Simulation summary

## Zr5Al3 (I4/mcm), (100) surface
DFT-r2SCAN results
surface energy σ: 1.98 J/m²

## ScHf2Sb (Cmcm), (010) surface
DFT-r2SCAN results
surface energy σ: 0.93 J/m²

## hexagonal YScB4 (#191), (20-23) surface
DFT-r2SCAN results
surface energy σ: 2.26 J/m²

## triclinic Zr3TiO8 (#1), (001) surface
DFT-r2SCAN results
surface energy σ: 1.23 J/m²